Calculated properties

Ba2Pd6Cd (R-3m, #166) by DFT-r2SCAN → E_form -0.55 eV per atom
In2HfI6 (P21/c, #14) by r2SCAN+rVV10 → E_form -0.82 eV per atom
CsCl-type LuPd by DFT-r2SCAN → E_form -0.94 eV per atom
La2C2Cl (C2/c) by r2SCAN+rVV10 → E_form -1.19 eV per atom
Na2MoO4 (Cmcm, #63) by r2SCAN+U → E_form -2.12 eV per atom [experiment: Na2MoO4 (II): formation enthalpy = -368 kcal/mol, or -2.28 eV/atom]
NaSrPO4 (P3m1, #156) by DFT-r2SCAN → E_form -2.85 eV per atom
MgZr (P-3m1, #164) by DFT-r2SCAN → E_form 0.04 eV per atom
RhSi (P63/mmc) by DFT-r2SCAN → E_form -0.66 eV per atom [experiment: RhSi (P213): formation enthalpy = -122.17 kJ/mol]
KPtGe2As (I4mm, #107) by r2SCAN+rVV10 → E_form -0.38 eV per atom
CoSbTe (P21/c, #14) by r2SCAN+rVV10 → E_form -0.20 eV per atom
Ti5Ta2C2N6 (P-1, #2) by DFT-r2SCAN → E_form -1.50 eV per atom
K2PbCl6 (Fm-3m, #225) by r2SCAN+rVV10 → E_form -1.58 eV per atom
YSF (P-3m1, #164) by DFT-r2SCAN → E_form -3.32 eV per atom
Lu2Be2SiO7 (P-421m, #113) by DFT-r2SCAN → E_form -3.41 eV per atom
HfCoGa5 (P4/nmm, #129) by DFT-r2SCAN → E_form -0.10 eV per atom
SmCuAs2 (P4/nmm, #129) by DFT-r2SCAN → E_form -0.96 eV per atom